At the r2SCAN-D4//PBE0-D3(BJ) level, the gas-phase reaction [Mg(nPr)2]2 → 2 Mg(nPr)2 (remark: not checked against measurements) shows a ΔH_diss(298 K) of 128.3 kJ/mol.
According to DFT-r2SCAN, AlN with 16.7% cation-site Y doping in the layered-hexagonal (h-BN-type) phase, layers held planar (epitaxially strained to the (0001) plane of the wurtzite phase at 0% biaxial strain, single Al40Y8N48 SQS) (remark: not checked against measurements) has an a lattice parameter of 3.228 angstrom and a cell parameter c of 4.695 angstrom.
According to r2SCAN on r2SCAN+rVV10 geometries, a Xe atom (in FXe; bonded to F, and to O of the surface) of reacted XeF2 (split into FXe (on O) and F (on Si)) on dehydrated amorphous SiO2 with strained, exposed Si sites and 1.4 free OH/nm² (areal coverage of 0.69 per square nanometer) (remark: one small patch, and a learned potential made the glass; the surface is metastable, as it has a lower form; other products may be lower; less sure, as electrons probably drifted into a level that the hole pulls down) has a final-state Bader charge of Xe, including the core-hole charge of 1.53 e and a ΔN_Bader of the adsorbate (core-hole state minus ground state, overestimates charge transfer) of 0.43.
According to HISS, near-interface oxygen vacancy in a-HfO2/a-In2O3 (6.5 Å into a-In2O3 from interface 1, 4 In neighbors (E_F = E_VBM of a-In2O3, μ set by O2 molecules)) (remark: one site in one model; not checked against measurements) has a defect formation energy E_f for q = 0 of 4.07 eV.
At the DFT-r2SCAN level, interstitial O near the interface of SiO2 on Si(110) (0.3 Å into the Si from interface 1, bonded to 3 Si at charge +2, bonded to 2 Si at charge 0) (remark: one site in one model; one charge is only metastable; its depth differs with its charge; the same calculation in HSE06 missed its lab check) shows a +2/+1 trap level above the silicon valence band edge of -0.19 eV, a +2/0 trap level above the silicon valence band edge of -0.94 eV and a +1/0 trap level above the silicon valence band edge of -1.68 eV.
At the DFT-r2SCAN level, an O atom (bonded to 2 In and 1 Zn; 3.99 Å from the defect) at an O vacancy (charge +2; the missing O was bonded to 2 Ga and 1 Zn; nearest metals Ga at 2.1 Å, Ga at 2.7 Å, Zn at 2.7 Å, Ga at 3.4 Å and Zn at 3.9 Å) in amorphous InGaZnO4 quenched at 270 K/ps (remark: not checked against measurements; a learned potential made the glass; without the cell's charged background, about 0.2 eV higher per unit of positive charge; with the core hole its sign may differ) shows an initial-state O 1s binding energy relative to the average for oxygen in the defect-free film of -0.16 eV and an initial-state O 1s core-level binding energy shift relative to the same atom in the defect-free structure of 0.16 eV.
According to r2SCAN+rVV10, the reaction MoCl5 → MoCl4* + Cl* at a full inhibitor layer of (dimethylamino)trimethylsilane (bound by SiMe3(NMe2) + H* → SiC3H9* + C2H7N; 2.5 per nm²), less one molecule per cell, on disordered RuO2 layer on Ru(0001), with 3.8 OH per nm² (a model of ruthenium's native oxide) (surface cell area 1.57 nm²) (remark: not checked against measurements; one patch of a glass that a learned potential made) has a transition-state energy relative to the separated reactants of -1.41 eV, an energy barrier with respect to the adsorbed state of 0.12 eV, an increase in TS energy caused by the inhibitor, relative to the uninhibited surface, each at its best site of 0.84 eV and a reaction energy from the separated reactants to the adsorbed products of -1.48 eV.
At the HSE06-D3(BJ)//r2SCAN+rVV10 level, the reaction H(g) + NH2* → NH* + H2(g) (abstraction by a radical) at a surface Si atom on otherwise H-covered 4H-SiC(11-20) (a neighbouring C bears H, 1.07 nm² cell) (remark: not checked against measurements) shows a precursor-state adsorption energy before reaction (negative = bound) of -0.01 eV, an energy change on going from the separated reactants to the separated products of 0.32 eV, a reaction energy excluding product desorption (separated reactants to adsorbed products) of 0.24 eV and an E_des (product) of 0.08 eV.
At the scalar-relativistic r2SCAN level, the titanium–iodine neutral-atom pair in isolation (state: lowest found, energy reference: free atoms) (remark: not checked against measurements) shows a pair potential V(r) at r = 0.25 Å of 11741.7 eV, a pair potential V(r) at r = 0.3 Å of 7557.2 eV, a pair potential V(r) at r = 0.35 Å of 5105.4 eV, a pair potential V(r) at r = 0.4 Å of 3591.5 eV, a pair potential V(r) at r = 0.45 Å of 2613.3 eV and a pair potential V(r) at r = 0.5 Å of 1937.7 eV.
According to transition-state theory on rev-vdW-DF2//r2SCAN+rVV10, the reaction HfCp(NMe2)3 → C11H22HfN3* + H* (by C-H scission; HfCp(NMe2)3 = (cyclopentadienyl)tris(dimethylamido)hafnium) at a full inhibitor layer of butanethiol (bound by BuSH → C4H9S* + ½ H2; 5.7 per nm²), less one molecule per cell, on pristine Ru(0001) (1.57 nm² surface unit cell, gas-phase pressure of 10 Pa) (remark: not checked against measurements; a higher saddle may lie on the way; an unconfirmed saddle; with estimated vibrations) has an Arrhenius E_a of the reaction from the adsorbed state at 250 °C of 2.42 eV, a log10 k_fwd (k_fwd in s⁻¹, adsorbed reactant) at 250 °C of -15.0 and a log10 of the reaction probability at 250 °C of -29.4.
At the HSE06 (relaxed in HSE06) level, interstitial H in amorphous In-Ga oxide (In:Ga = 1:2) (180-atom sample no. 3, Fermi level at the conduction band minimum, against ½H2) (remark: a learned potential made the glass; the activation energy is too high, to judge by measurements) shows a formation plus migration energy for long-range diffusion, from the lowest-energy site, charge state +1 of 0.46 eV.
According to r2SCAN ΔSCF on r2SCAN+rVV10 geometries, an Al atom (in C6H19AlN3; bonded to 3 N, and to O of the surface) of reacted Al(NMe2)3 (turned into C6H19AlN3 (with H from the slab, on Al and O)) on amorphous Al2O3 with 7.2 OH per nm² (coverage 0.90 per nm²) (remark: not checked against measurements; one small patch, and a learned potential made the glass; the surface is metastable, as it has a lower form; other products may be lower) has a core-level Al 2p3/2 binding-energy shift (relative to Al bonded to 3 N in gaseous Al(NMe2)3) of 0.58 eV, an initial-state part of the Al 2p3/2 shift (relative to Al bonded to 3 N in gaseous Al(NMe2)3) of 1.30 eV and a final-state (screening) part of the Al 2p3/2 shift (relative to Al bonded to 3 N in gaseous Al(NMe2)3) of -0.72 eV.